Simulation summary

Crystal & Symmetry & Case & Functional & Remark & E_surf [J/m2] \\
\hline
Sc4FeZn3 (110) & P4/mmm, no. 123 & 9.1 Å film & MACE-MPA-0 (machine-learned potential) & - & 1.3 \\
Rh3BSn (101) & P4/mbm, no. 127 & 10.2 Å film & BEEF-vdW & doubtful: it includes the strain energy of another functional's geometry & 1.9 \\